Computed values

Th-Cd compound ThCd3 [No. 194] by r2SCAN => volume per atom 25 Å³ per atom